{"compound": "Ba3N8O6P6", "space_group": "P-3", "system": "N self-interstitial (N_{i}), host decomposition products as atomic reservoirs", "method": "r2SCAN with HSE06 band edges", "remark": "further charges may be stable", "E_f(q = +3, EF = E_VBM) [eV]": 1.68, "E_f(q = +2, EF = E_VBM) [eV]": 2.30}
{"compound": "F2OPt", "space_group": "Pca2_1", "system": "F on the O site (F_{O}), host decomposition products as atomic reservoirs", "method": "r2SCAN+rVV10 with HSE06 band edges", "E_f(q = +1, EF = E_VBM) [eV]": -0.16}
{"compound": "CaGe2O5", "space_group": "Pbam", "system": "Ca vacancy, in the growth that favours it most", "method": "r2SCAN with HSE06 band edges", "E_f(q = +4, EF = E_VBM) [eV]": 0.79}
{"compound": "BBa3O3P", "space_group": "P6_3/mmc", "system": "P on the O site (P_{O}), in the growth limit that most favours this defect", "method": "r2SCAN with HSE06 band edges", "remark": "further charges may be stable", "E_f(q = +2, EF = E_VBM) [eV]": 1.07, "E_f(q = -1, EF = E_VBM) [eV]": 2.88}
{"compound": "Br4OW", "space_group": "I4", "system": "S substitutional on Br (S_{Br}), host decomposition products as atomic reservoirs", "method": "r2SCAN+rVV10 with HSE06 band edges", "E_f(q = 0, EF = E_VBM) [eV]": 1.78}
{"compound": "tetragonal FOY", "space_group": "P4/nmm", "system": "vanadium substitutional on Y, in the growth limit that most favours this defect", "method": "r2SCAN with HSE06 band edges", "E_f(q = +2, EF = E_VBM) [eV]": -2.78, "E_f(q = +1, EF = E_VBM) [eV]": -1.41, "E_f(q = 0, EF = E_VBM) [eV]": 1.49, "E_f(q = -1, EF = E_VBM) [eV]": 5.68, "E_f(q = -2, EF = E_VBM) [eV]": 11.30, "E_f(q = -3, EF = E_VBM) [eV]": 17.51}
{"compound": "Cd2O3Zn", "space_group": "Imm2", "system": "Cl substitutional on O (Cl_{O}), 2b site (0, 0.5, 0.72), under growth conditions most favorable to the defect", "method": "r2SCAN with HSE06 band edges", "remark": "further charges may be stable; Its formation energy is below zero at every Fermi level, so either the crystal takes up this defect in bulk, or a competing phase that would limit it isn't listed", "E_f(q = +1, EF = E_VBM) [eV]": -1.56, "E_f(q = 0, EF = E_VBM) [eV]": -0.31}
{"compound": "Al2MoO6", "space_group": "P4_2/mnm", "system": "Nb substitutional on Mo (Nb_{Mo}), in the growth limit that most favours this defect", "method": "r2SCAN with HSE06 band edges", "E_f(q = 0, EF = E_VBM) [eV]": 1.51, "E_f(q = -1, EF = E_VBM) [eV]": 1.92}
{"compound": "tetragonal HfO3Sr", "system": "Hf on the Sr site (Hf_{Sr}), in the growth limit that most favours this defect", "method": "r2SCAN with HSE06 band edges", "remark": "The perfect crystal gains by a distortion that a defect or a carrier set off in another calculation, so it is probably unstable at 0 K, and these numbers are for the undistorted form", "E_f(q = +1, EF = E_VBM) [eV]": -1.84}
{"compound": "BeCd2O3", "space_group": "Cmc2_1", "system": "Cl substitutional on O (Cl_{O}), 8b site (0.14, 0.19, 0.55), under growth conditions most favorable to the defect", "method": "r2SCAN with HSE06 band edges", "remark": "further charges may be stable", "E_f(q = +1, EF = E_VBM) [eV]": -1.12, "E_f(q = 0, EF = E_VBM) [eV]": 0.99}
{"compound": "BaO4Y2", "space_group": "Pnma", "system": "La substitutional on Ba (La_{Ba}), in the growth limit that most favours this defect", "method": "r2SCAN with HSE06 band edges", "remark": "further charges may be stable", "E_f(q = +1, EF = E_VBM) [eV]": -3.64}
{"compound": "FeOCl-type BrNTi", "system": "Br on the N site (Br_{N}), host decomposition products as atomic reservoirs", "method": "r2SCAN+rVV10 with HSE06 band edges", "remark": "further charges may be stable", "E_f(q = +2, EF = E_VBM) [eV]": -0.85, "E_f(q = +1, EF = E_VBM) [eV]": 0.71}
{"compound": "rhombohedral AgBiSe2", "system": "Ag on the Bi site (Ag_{Bi}), in the growth limit that most favours this defect", "method": "r2SCAN with HSE06 band edges", "remark": "further charges may be stable", "E_f(q = 0, EF = E_VBM) [eV]": 0.94, "E_f(q = -1, EF = E_VBM) [eV]": 0.94, "E_f(q = -2, EF = E_VBM) [eV]": 0.95}
{"compound": "OSn", "space_group": "Pmn2_1", "system": "Sb substitutional on Sn (Sb_{Sn}), in the growth limit that most favours this defect", "method": "r2SCAN+rVV10 with HSE06 band edges", "remark": "further charges may be stable", "E_f(q = +1, EF = E_VBM) [eV]": -0.17}
{"compound": "BiCa2NSr", "space_group": "P4/mmm", "system": "Gd substitutional on Ca (Gd_{Ca}), in the growth limit that most favours this defect", "method": "r2SCAN+rVV10 with HSE06 band edges", "remark": "further charges may be stable", "E_f(q = +1, EF = E_VBM) [eV]": 0.10, "E_f(q = 0, EF = E_VBM) [eV]": 0.92}
{"compound": "Ga2Na8O7", "space_group": "P2_1/c", "system": "Co substitutional on Ga (Co_{Ga}), Wyckoff site 4e at 0.19, 0.72, 0.15, growth conditions giving the lowest defect formation energy", "method": "r2SCAN with HSE06 band edges", "E_f(q = 0, EF = E_VBM) [eV]": 0.09}